crystal & symmetry & theory & longitudinal speed of sound in a polycrystal [km/s] & transverse speed of sound in a polycrystal [km/s] & elastic Debye temperature [K] \\
\hline
orthorhombic Hf$_{3}$Ti$_{2}$NbCoSb$_{2}$ & Amm2 & PBEsol & 4.862 & 2.704 & 338.4 \\
orthorhombic ordered Hf$_{0.5}$Ti$_{0.5}$VO$_{4}$ & Cmmm & PBEsol & 7.886 & 4.194 & 636.5 \\